Computed values

compound  case  theory  remark  result
OH-covered m-HfO2(-111) (terminal hydroxyls: 2.3 nm⁻², bridging hydroxyls: 2.3 nm⁻²)  reaction OH* + BuSH → SBu* + H2O (BuSH = butanethiol), slab cell with a surface area of 1.31 nm²  optB88-vdW//r2SCAN+rVV10  not checked against measurements  reaction energy from the separated reactants to the adsorbed products -1.07 eV; energy of the separated products relative to the separated reactants -0.09 eV; reaction energy for desorption of the gaseous product 0.98 eV
clean ruthenium (0001) surface  bis(hexafluoroacetylacetonato)copper adsorbed on a full inhibitor layer of (dimethylamino)trimethylsilane (bound by SiMe3(NMe2) → SiC5H14N* + ½ H2; 1.9 per nm²), less one molecule per cell,, slab cell with a surface area of 1.57 nm²  transition-state theory on optB88-vdW//r2SCAN+rVV10  not checked against measurements; with estimated vibrations  Arrhenius E_des for intact molecular desorption at 250 °C 3.57 eV; decadic logarithm of the molecular desorption rate constant in s⁻¹ at 150 °C -21.2; decadic logarithm of the molecular desorption rate constant in s⁻¹ at 250 °C -13.0; decadic logarithm of the molecular desorption rate constant in s⁻¹ at 350 °C -7.5
bare W(110)  reaction Mo(PhEt)2 → C16H19Mo* + H* (by C-H scission; Mo(PhEt)2 = bis(ethylbenzene)molybdenum) at a full inhibitor layer of aniline (bound by aniline → C6H6N* + ½ H2; 2.7 per nm²), 1.48 nm² cell, gas at 10 Pa  transition-state theory on rev-vdW-DF2//r2SCAN+rVV10  not checked against measurements; a structure isn't fully relaxed; assumes that the H is carried off; with estimated vibrations  log10 of the net rate per site in s⁻¹ at 150 °C, for this reaction in the absence of competing ones -4.1; log10 of the net rate per site in s⁻¹ at 250 °C, for this reaction in the absence of competing ones -3.9; log10 of the net rate per site in s⁻¹ at 350 °C, for this reaction in the absence of competing ones -3.8
bare Pt(111)  HfCl4 adsorbed on a full inhibitor layer of pyridine (bound by pyridine → C5H4N* + ½ H2; 4.2 per nm²), 1.67 nm² cell  r2SCAN+rVV10  not checked against measurements  molecular adsorption energy (negative if bound) -0.60 eV
disordered RuO2 layer on Ru(0001), with 3.8 OH per nm² (a model of ruthenium's native oxide)  reaction Ru(chd)(CO)3 → Ru(chd)(CO)2* + CO* (Ru(chd)(CO)3 = tricarbonyl(1,3-cyclohexadiene)ruthenium), 1.57 nm² cell  RPBE//r2SCAN+rVV10  r2SCAN+rVV10 missed its lab check on barriers; a lower, reacted state exists; its electronic state is in doubt; one patch of a glass that a learned potential made  E_TS − E_IS, with the adsorbed state as initial state (IS) 1.47 eV
clean cobalt (0001) surface  inhibitor layer of trimethoxy(propyl)silane (bound by Si(nPr)(OMe)3 → SiC6H15O3* + ½ H2), 1.47 nm² surface unit cell, packing density 0.7 molecules/nm²  r2SCAN+rVV10  a molecule has in effect broken  work function φ 3.95 eV
amorphous Al2O3 surface bearing 7.2 OH groups per nm²  reaction O-H* + MoO2Cl2 → O-MoO2Cl* + HCl at a full inhibitor layer of (dimethylamino)dimethyl(octyl)silane (bound by SiMe2(nOct)(NMe2) + H* → SiC10H23* + C2H7N; 2.7 per nm²), slab cell with a surface area of 1.11 nm²  rev-vdW-DF2//r2SCAN+rVV10  not checked against measurements; an unconfirmed saddle; one patch of a glass that a learned potential made; the slab has a lower form  transition-state energy relative to the separated reactants 0.95 eV; E_TS − E_IS, with the adsorbed state as initial state (IS) 1.53 eV
clean (100) surface of TiN  reaction Mo(CO)6 → Mo(CO)5* + CO* at a full inhibitor layer of 1-hexyne (bound by BuCCH → C6H9* + ½ H2; 5.6 per nm²), lateral cell area 1.78 nm², under 10 Pa of gas  transition-state theory on r2SCAN+rVV10  not checked against measurements; from a constrained structure, not a true saddle; its electronic state is in doubt; the inhibitors move aside, over an unknown barrier; with estimated vibrations  Arrhenius parameter E_a for the rate constant from the adsorbed state at 250 °C 3.88 eV; lg(A/s⁻¹) for the forward reaction of the adsorbed reactant, T = 250 °C 10.6; log10 of the forward rate constant from the adsorbed state (s⁻¹) at 250 °C -26.7
bare Cu(111) as against amorphous TiO2 with 4.1 × 10¹⁴ OH/cm²  initial uptake of bis(cyclopentadienyl)dimethylhafnium with no inhibitor, under 10 Pa of precursor  transition-state theory on optB88-vdW//r2SCAN+rVV10 (no better than guessing on published processes)  r2SCAN+rVV10 missed its lab check on sticking probabilities; first steps on ideal surfaces, not a film's selectivity; one patch of a glass that a learned potential made; the limits are for a further step that takes 1 s or no time; this approach missed its lab check on selectivity; uptake on Cu(111) may be too high  lower bound on log10(r_uptake on Cu(111) / r_uptake on TiO2) at 150 °C -9.4; lower bound on log10(r_uptake on Cu(111) / r_uptake on TiO2) at 250 °C -8.5; lower bound on log10(r_uptake on Cu(111) / r_uptake on TiO2) at 350 °C -7.8; upper bound on log10 of the uptake-rate ratio, Cu(111) to TiO2, at 150 °C -5.5; upper bound on log10 of the uptake-rate ratio, Cu(111) to TiO2, at 250 °C -5.6; upper bound on log10 of the uptake-rate ratio, Cu(111) to TiO2, at 350 °C -5.6
methylated amorphous SiO2 (a model of SiOCH), with 2.8 Si-CH3 and 1.4 OH per nm²  reaction O-[C3H9Si]* + Si(OH)(OtBu)3 → O-Si(OtBu)3* + [C3H9Si]OH (Si(OH)(OtBu)3 = tris(tert-butoxy)(hydroxy)silane) at a full inhibitor layer of (dimethylamino)trimethylsilane (bound by SiMe3(NMe2) + H* → SiC3H9* + C2H7N; 0.7 per nm²), 1.45 nm² cell  HSE06-D3(BJ)//r2SCAN+rVV10  not checked against measurements; one patch of a glass that a learned potential made; the slab may have a lower form  reaction energy from the separated reactants to the adsorbed products -0.93 eV; energy of the separated products relative to the separated reactants -0.31 eV
clean copper (111) surface  reaction SiH3(NSi2H6) → SiH2(NSi2H6)* + H* at a full inhibitor layer of butanethiol (bound by BuSH → C4H9S* + ½ H2; 6.1 per nm²), less one molecule per cell,, lateral cell area 1.48 nm², under 10 Pa of gas  transition-state theory on optB88-vdW//r2SCAN+rVV10  not checked against measurements; from a constrained structure, not a true saddle; the top may be a constrained point on the way into the layer; with estimated vibrations  Arrhenius parameter E_a for the rate constant from the adsorbed state at 250 °C 1.10 eV; log10 of the forward rate constant from the adsorbed state (s⁻¹) at 250 °C -0.6; log10(k_rev/s⁻¹) at 250 °C 12.0; base-10 logarithm of the reactive sticking coefficient, 250 °C -11.6
amorphous Si3N4 surface with 4.3 NH2 nm⁻² and 4.3 NH nm⁻²  reaction Mo(CO)6 → MoC6O6(NH2)* (in which the surface's Si-N bond parts, with what it took from the surface in brackets) at a full inhibitor layer of octylphosphonic acid (bound by OctPO3H2 + NH2* → PC8H18O3* + NH3; 4.3 per nm²), less one molecule per cell,, lateral cell area 1.16 nm², under 10 Pa of gas  transition-state theory on r2SCAN+rVV10  not checked against measurements; from a constrained structure, not a true saddle; its edge-sharing tetrahedra may be unusually reactive; one patch of a glass that a learned potential made; the final products' energy is unknown; the reference layer relaxed to a lower form; the slab has a lower form; with estimated vibrations  log10 of the net rate per site in s⁻¹ at 150 °C, for this reaction in the absence of competing ones -47.2; log10 of the net rate per site in s⁻¹ at 250 °C, for this reaction in the absence of competing ones -38.2; log10 of the net rate per site in s⁻¹ at 350 °C, for this reaction in the absence of competing ones -32.1
amorphous Ta2O5 surface with an OH density of 4.7 nm⁻² and chemisorbed O-Ru(EtCp)* formed when Ru(EtCp)(dmpd) reacts at O-H* and releases Hdmpd  reaction Ru(EtCp)* + H2 → RuH(EtCp)* + H* (with that H on an atom that held the fragment), lateral cell area 1.27 nm², under 10 Pa of gas  transition-state theory on ωB97M-V//r2SCAN+rVV10  not checked against measurements; one patch of a glass that a learned potential made; the precursor's own reaction is doubtful; the slab has a lower form  log10(k_rev/s⁻¹) at 250 °C 7.8
hydroxylated hexagonal La2O3(0001), with 10.0 OH per nm²  reaction O-H* + MoO2Cl2 → O-MoOCl2(OH)*, 1.20 nm² cell  r2SCAN+rVV10  not checked against measurements; other bonds change too; the slab has a lower form; the surface has many forms, and lower ones may exist  reaction energy from the separated reactants to the adsorbed products -2.38 eV
amorphous MoO3 with an OH density of 4.1 nm⁻², as a model of native Mo oxide  bis(ethylcyclopentadienyl)ruthenium adsorbed on a full inhibitor layer of butanethiol (bound by BuSH + OH* → C4H9S* + H2O; 4.1 per nm²), less one molecule per cell,, lateral cell area 1.46 nm², under 10 Pa of gas  transition-state theory on optB88-vdW//r2SCAN+rVV10  not checked against measurements; one patch of a glass that a learned potential made; with estimated vibrations  common logarithm of the fraction of sites occupied by the intact molecule at equilibrium at 250 °C, disregarding reactions -1.9
clean molybdenum (110) surface  reaction [C4H9S]* + Al(iBu)3 → iBu* + [C4H9S]Al(iBu)2 (Al(iBu)3 = triisobutylaluminium) at a full inhibitor layer of butanethiol (bound by BuSH → C4H9S* + ½ H2; 5.9 per nm²), slab cell with a surface area of 1.54 nm²  rev-vdW-DF2//r2SCAN+rVV10  not checked against measurements; an inhibitor lifts off the surface, over an unknown barrier; from a constrained structure, not a true saddle  transition-state energy relative to the separated reactants 5.82 eV; E_TS − E_IS, with the adsorbed state as initial state (IS) 6.44 eV
Ge(100) (2×1) reconstructed surface with every dimer atom capped by one H  Si2H6 adsorbed, slab cell with a surface area of 1.28 nm²  transition-state theory on rev-vdW-DF2//r2SCAN+rVV10  not checked against measurements  decadic logarithm of the molecular desorption rate constant in s⁻¹ at 150 °C 12.7
Si(100)-(2×1), with one NH2 and one H on each dimer, and every NH2 on the same side of the row  tetrakis(dimethylamido)hafnium adsorbed on a full inhibitor layer of butanethiol (bound by BuSH + NH2* → C4H9S* + NH3; 3.4 per nm²), less one molecule per cell,, 1.18 nm² cell  transition-state theory on rev-vdW-DF2//r2SCAN+rVV10  not checked against measurements; with estimated vibrations  Arrhenius E_des for intact molecular desorption at 250 °C 0.64 eV; decadic logarithm of the molecular desorption rate constant in s⁻¹ at 150 °C 11.4; decadic logarithm of the molecular desorption rate constant in s⁻¹ at 250 °C 12.9
bare Ru(10-10) versus amorphous Si3N4 with 4.3 NH2 and 4.3 NH per nm²  initial uptake of MoF6 with no inhibitor, precursor at 10 Pa  transition-state theory on optB88-vdW//r2SCAN+rVV10 (no better than guessing on published processes)  r2SCAN+rVV10 missed its lab check on sticking probabilities; first steps on ideal surfaces, not a film's selectivity; one patch of a glass that a learned potential made; the slab has a lower form; this approach missed its lab check on selectivity; uptake on Ru(10-10) may be too high  log10 of the uptake rate ratio of Ru(10-10) to Si3N4 at 250 °C 0.5; log10 of the uptake rate ratio of Ru(10-10) to Si3N4 at 400 °C 1.8